| crystal | case | theory | remark | BE(Al 2p3/2) relative to E_vac of the surface prior to adsorption (single-line experimental calibration) [eV] |
|---|---|---|---|---|
| bare (10-10) face of AlN | surface Al atom (bonded to 3 N, and to I of the adsorbate; level with the adsorbate-free surface's top heavy atom) beside intact adsorbed SiH2I2, surface concentration Γ = 1.08 nm⁻² | PBEsol ΔSCF on r2SCAN+rVV10 geometries | its lab check passed, but had no case like this; its calibration, in a metal, may not carry over; at best metastable, as a reacted form is lower | 77.89 |